Computed values

When AlPd5Na2I2Cl2 (I4/mmm, tetragonal) is calculated with r²SCAN+rVV10, the calculated density is 5.87 g cm⁻³, the energy relative to the most stable decomposition products is 50 meV atom⁻¹, the E_coh per atom is 3.76 eV atom⁻¹ and the DOS at the Fermi level is 0.23 per eV per atom.
When KTa4W8N16 (P-3m1) is calculated with r2SCAN meta-GGA, the calculated density is 11.03 g cm⁻³, the energy relative to the most stable decomposition products is 343 meV atom⁻¹, the E_coh per atom is 6.43 eV atom⁻¹ and the DOS at the Fermi level is 0.33 per eV per atom.
We ran r2SCAN meta-GGA on the magnesium gallium telluride MgGa3Te4 (P-3m1, trigonal) and found that its calculated density is 5.12 g cm⁻³, its energy relative to the most stable decomposition products is 54 meV atom⁻¹ and its E_coh per atom is 2.96 eV atom⁻¹.
When the (001) surface of CaMnO3 (Pnma) is calculated with r2SCAN meta-GGA, the E_surf is 1.36 J m⁻².
We ran r2SCAN meta-GGA on the scandium ruthenium zinc nitride Sc3Ru2ZnN (Fd-3m, cubic) and found that its calculated density is 6.52 g cm⁻³, its energy relative to the most stable decomposition products is 181 meV atom⁻¹, its E_coh per atom is 5.23 eV atom⁻¹ and its DOS at the Fermi level is 0.36 per eV per atom.
We ran r²SCAN+rVV10 on Na3SbO (Pnnm, orthorhombic) and found that its volume is 23.5 A^3/atom.
We ran r²SCAN+rVV10 on the zirconium telluride Zr7Te6 (Immm, orthorhombic) and found that its bulk modulus B_0 is 97 GPa.
We ran r2SCAN meta-GGA on the manganese gallium silicide Mn5GaSi (P4/nmm, tetragonal) and found that its formation energy is -0.20 eV atom⁻¹.
When the rubidium zirconium nitride RbZr2N3 (I4/mmm, tetragonal) is calculated with r2SCAN meta-GGA, the formation energy is -1.49 eV atom⁻¹.
When the GaSbO4(100) surface (I4_1md, tetragonal) is calculated with band alignment in G0W0 (on r²SCAN's bands), the IP (G0W0) is 9.66 eV and the E_vac − E_CBM (G0W0, most stable face) is 6.16 eV.
We ran r2SCAN meta-GGA on Pt8Zn intermetallic (P-3m1, trigonal) and found that its shear modulus μ is 67 GPa and its elastic modulus is 185 GPa.
When the cesium titanium antimonide CsTi6Sb8 (P6/mmm, hexagonal) is calculated with r²SCAN+rVV10, the magnetic moment per atom is 0.00 Bohr magnetons per atom.
When the (01-13) surface of lutetium iodide LuI2 (P-3m1, trigonal) is calculated with r²SCAN+D4 (remark: perhaps lowered by a distortion), the E_surf is 0.20 J m⁻².
We ran r2SCAN meta-GGA on Sc4N3Br (P3m1, trigonal) and found that its magnetic moment per atom is 0.05 Bohr magnetons per atom.
We ran r2SCAN meta-GGA on the titanium niobium tungsten carbide Ti2NbWC4 (I-4m2, tetragonal) and found that its bulk modulus B_0 is 311 GPa.
When CaCo2Pt2 (I4/mmm) is calculated with r2SCAN meta-GGA, the volume is 17.4 A^3/atom.